Calculated properties

Within r2SCAN+rVV10, a sheet of ZrPb3S8 is found to have a valence band maximum below the vacuum level of 6.92 eV. Within r2SCAN, a nanosheet of Bi2GeSe4 (remark: doubtful) is found to have a valence band maximum below the vacuum level of 4.97 eV.